{"formula": "PrThAl4", "sg": "P6/mmm", "xc": "DFT-r2SCAN", "formation energy [eV per atom]": -0.51}
{"formula": "LaZrSn", "sg": "P4/nmm", "xc": "DFT-PBE", "formation energy [eV per atom]": -0.56}
{"formula": "RbNaZrF6", "sg": "P3m1", "xc": "DFT-PBEsol", "formation energy [eV per atom]": -3.33}
{"formula": "SrCu", "sg": "P6_3/mmc", "xc": "DFT-PBE", "formation energy [eV per atom]": -0.11}
{"formula": "RbGeON", "sg": "Pca21", "case": "no spin", "xc": "HSE06+D3", "formation energy [eV per atom]": -1.14}
{"formula": "ThCoSn", "sg": "Pnma", "xc": "DFT-PBEsol", "formation energy [eV per atom]": -0.48}
{"formula": "ThTcSi", "sg": "Pnma", "xc": "DFT-r2SCAN", "formation energy [eV per atom]": -0.66}
{"formula": "Lu4C2PI", "sg": "P-6m2", "xc": "r²SCAN+rVV10", "formation energy [eV per atom]": -1.04}
{"formula": "KNb3O3", "sg": "Pm-3m", "xc": "DFT-r2SCAN", "formation energy [eV per atom]": -1.28}
{"formula": "TiHCl", "sg": "R-3m", "xc": "r²SCAN+rVV10", "formation energy [eV per atom]": -1.17}
{"formula": "AcRuGa2", "sg": "Cmcm", "xc": "DFT-r2SCAN", "formation energy [eV per atom]": -0.51}
{"formula": "Y3InZrN4", "sg": "P4/nmm", "xc": "DFT-r2SCAN", "formation energy [eV per atom]": -1.63}
{"formula": "ReAlSi", "sg": "P4/nmm", "xc": "DFT-r2SCAN", "formation energy [eV per atom]": -0.52}
{"formula": "Hf2InN", "sg": "P6_3/mmc", "xc": "DFT-r2SCAN", "formation energy [eV per atom]": -1.14}
{"formula": "HeY3Zr5C7", "sg": "Pmmm", "xc": "DFT-r2SCAN", "formation energy [eV per atom]": -0.60}
{"formula": "Ag2SiSe3", "sg": "C2/m", "xc": "r²SCAN+rVV10", "formation energy [eV per atom]": -0.27}
{"formula": "K2Ni3S2", "sg": "R-3m", "xc": "DFT-PBE", "formation energy [eV per atom]": -0.52}
{"formula": "LaLuGe", "sg": "P4/nmm", "xc": "r²SCAN+rVV10", "formation energy [eV per atom]": -0.75}
{"formula": "L12 ScGa3", "sg": "Pm-3m", "xc": "DFT-r2SCAN", "formation energy [eV per atom]": -0.51}
{"formula": "rock-salt TlI", "xc": "DFT-r2SCAN", "formation energy [eV per atom]": -0.76, "lab value": "TlI (α): formation enthalpy = -29.56 kcal/mol (298 K)"}
{"formula": "Ti2CCl2", "sg": "R-3m", "xc": "r²SCAN+rVV10", "formation energy [eV per atom]": -1.66}
{"formula": "KSrBi2O6", "sg": "Pmn2_1", "xc": "DFT-r2SCAN", "formation energy [eV per atom]": -1.64}
{"formula": "Al6C3N2", "sg": "R-3m", "xc": "DFT-r2SCAN", "formation energy [eV per atom]": -0.68}
{"formula": "KTl2InCl4", "sg": "I4/mmm", "xc": "r²SCAN+rVV10", "formation energy [eV per atom]": -1.41}